First-principles data

When HfO2:Ti (Pca2₁, Ti on 12.5% of cation sites) ((111) film at -2% biaxial strain, one quasi-random Hf28Ti4O64 cell, uniform polarization reversal with oxygen crossing the cation planes, through Pbcm) is calculated with r2SCAN+rVV10, the volume per cation at the transition state is 31.31 Å³ and the calculated electronic band gap (at the transition state) is 3.50 eV.
We ran r2SCAN+rVV10 on polar Pca2₁ HfO2 with cation-site fractions of 3.12% Mg and 3.12% W (stress-free, one quasi-random Hf30MgWO64 cell) and found that its volume per cation site is 32.98 Å³ and its mean displacement of the anions along the polar axis from the cubic fluorite positions is 0.282 Å.
We ran r2SCAN+rVV10 on polar orthorhombic (Pca21) ZrO2 with La on 6.25% of the cation sites and compensating vacancies on 1.56% of the O sites ((001) film at +2% biaxial strain, one quasi-random Zr30La2O63 cell, lowest unconstrained path found for polarization reversal in 32 formula units) and found that its volume per cation at the transition state is 35.66 Å³ and its calculated electronic band gap (at the transition state) is 3.95 eV.
We ran r2SCAN+rVV10 on the zinc-blende phase of AlN in which calcium substitution for 12.5% of the cations is compensated by vacancies on 4.17% of the nitrogen sublattice (stress-free, one quasi-random Al42Ca6N46 cell) and found that its volume per cation site is 22.27 Å³.
When the zinc-blende phase of Zn0.67Mg0.33O in which lithium substitution for 4.17% of the cations is compensated by vacancies on 2.08% of the oxygen sublattice (stress-free, one quasi-random Zn30Mg16Li2O47 cell) is calculated with r2SCAN+rVV10, the volume per cation site is 23.48 Å³.
We ran r2SCAN+rVV10 on wurtzite AlN with Ca on 8.33% of the cation sites and Ti on 8.33% of the cation sites ((0001) film at 0% biaxial strain, one quasi-random Al40Ca4Ti4N48 cell, uniform polarization reversal through the layered hexagonal structure) and found that its volume per cation at the transition state is 19.58 Å³, its axial ratio c/a of the saddle-point configuration is 1.406 and its calculated electronic band gap (at the transition state) is 1.29 eV.
We ran r2SCAN+rVV10 on the nonpolar orthorhombic Pbcn polymorph of HfO2 at cation fractions of 6.25% Ba and 6.25% W (stress-free, one quasi-random Hf28Ba2W2O64 cell) and found that its volume per cation site is 36.54 Å³.
We ran r2SCAN+rVV10 on polar Pca2₁ Hf0.75Zr0.25O2 containing Sc on 12.5% of cation sites together with compensating O-site vacancies on 3.12% of O sites (stress-free, one quasi-random Hf21Zr7Sc4O62 cell) and found that its volume per cation site is 33.27 Å³ and its mean displacement of the anions along the polar axis from the cubic fluorite positions is 0.222 Å.
We ran r2SCAN+rVV10 on zinc blende AlN with In on 8.33% of the cation sites and Lu on 8.33% of the cation sites (stress-free, one quasi-random Al40In4Lu4N48 cell) and found that its volume per cation site is 22.40 Å³.
We ran r2SCAN+rVV10 on Mg/Ti co-substituted AlN in the layered hexagonal phase, kept flat, with cation-site fractions of 8.33% and 8.33%, respectively (clamped to the wurtzite phase's (0001) plane at -1% biaxial strain, one quasi-random Al40Mg4Ti4N48 cell) and found that its volume per cation site is 18.73 Å³, its c-to-a ratio is 1.430 and its σ_in-plane, mean (+ tensile, − compressive) is -38.6 GPa.
When polar Pca2₁ Hf0.5Zr0.5O2 containing Ga on 12.5% of cation sites together with compensating O-site vacancies on 3.12% of O sites ((001) film at -2% biaxial strain, one quasi-random Hf14Zr14Ga4O62 cell, uniform polarization reversal with oxygen crossing the cation planes, through Pbcm) is calculated with r2SCAN+rVV10 (remark: includes an atom's hop to another site), the volume per cation at the transition state is 32.25 Å³ and the calculated electronic band gap (at the transition state) is 4.09 eV.
When zinc blende GaN co-doped with 4.17% Ca and 4.17% Sn on the cation sites (stress-free, one quasi-random Ga44Ca2Sn2N48 cell) is calculated with r2SCAN+rVV10, the volume per cation site is 23.36 Å³.
We ran r2SCAN+rVV10 on polar Pca2₁ ZrO2 containing Be on 3.12% of cation sites together with compensating O-site vacancies on 1.56% of O sites ((111) film at 0% biaxial strain, one quasi-random Zr31BeO63 cell, lowest unconstrained path found for polarization reversal in 32 formula units) and found that its volume per cation at the transition state is 33.84 Å³ and its calculated electronic band gap (at the transition state) is 4.43 eV.
We ran r2SCAN+rVV10 on polar orthorhombic (Pca21) HfO2 with Sc on 12.5% of the cation sites and compensating vacancies on 3.12% of the O sites (clamped to the polar phase's (111) plane at 0% biaxial strain, in its own lowest orientation, one quasi-random Hf28Sc4O62 cell) and found that its volume per cation site is 33.15 Å³ and its σ_in-plane, mean (+ tensile, − compressive) is 0.7 GPa.
We ran r2SCAN+rVV10 on polar Pca2₁ ZrO2 with cation-site fractions of 3.12% Ca and 3.12% W (stress-free, one quasi-random Zr30CaWO64 cell) and found that its volume per cation site is 33.98 Å³ and its mean displacement of the anions along the polar axis from the cubic fluorite positions is 0.284 Å.
We ran r2SCAN+rVV10 on zinc blende AlN co-doped with 8.33% Mg and 8.33% Sn on the cation sites (stress-free, one quasi-random Al40Mg4Sn4N48 cell) and found that its volume per cation site is 21.82 Å³.